1. GeSbTe₃ (space group No. 160): the Boltzmann equation for a metal (r2SCAN, scaled by Ziman's formula, with PBEsol's spin-orbit correction) ρph(77 K) from Ziman's formula (r2SCAN, with any SOC correction) 13.20 micro-ohm cm
2. Hf₄GaGe (space group No. 124), spin-orbit: if heavy: the Boltzmann equation for a metal (r2SCAN, scaled by Ziman's formula, with PBEsol's spin-orbit correction) ρph(77 K) from Ziman's formula (r2SCAN, with any SOC correction) 5.84 micro-ohm cm
3. Pd₄SnSb₃ (space group No. 44): the Boltzmann equation for a metal (r2SCAN, scaled by Ziman's formula, with PBEsol's spin-orbit correction) ρph(77 K) from Ziman's formula (r2SCAN, with any SOC correction) 3.99 micro-ohm cm
4. Ta₆O (space group No. 12): the Boltzmann equation for a metal (r2SCAN, scaled by Ziman's formula, with PBEsol's spin-orbit correction) ρph(77 K) from Ziman's formula (r2SCAN, with any SOC correction) 4.03 micro-ohm cm
5. Zr₄Os (space group No. 87): the Boltzmann equation for a metal (r2SCAN, scaled by Ziman's formula, with PBEsol's spin-orbit correction) ρph(77 K) from Ziman's formula (r2SCAN, with any SOC correction) 9.80 micro-ohm cm
6. ReAl (space group No. 129): the Boltzmann equation for a metal (r2SCAN, scaled by Ziman's formula, with PBEsol's spin-orbit correction) ρph(77 K) from Ziman's formula (r2SCAN, with any SOC correction) 5.78 micro-ohm cm
7. Sc₄BiS₂ (space group No. 63): the Boltzmann equation for a metal (r2SCAN, scaled by Ziman's formula, with PBEsol's spin-orbit correction) ρph(77 K) from Ziman's formula (r2SCAN, with any SOC correction) 12.07 micro-ohm cm
8. Sc3Te2Se2 (space group C2/m), spin-orbit: if heavy: the Boltzmann equation for a metal (r2SCAN, scaled by Ziman's formula, with PBEsol's spin-orbit correction) ρph(77 K) from Ziman's formula (r2SCAN, with any SOC correction) 11.33 micro-ohm cm